B2F3O3Sb in P1 by HSE06 → calculated band gap 6.54 eV
ordered Cs0.4K0.2Li0.4I in Pnma by HSE06 → calculated band gap 4.66 eV
AuSe3V in P2/m by r2SCAN+rVV10 → calculated band gap 0.00 eV
Al4As2Se3 in I41/amd by r2SCAN+rVV10 → calculated band gap 1.06 eV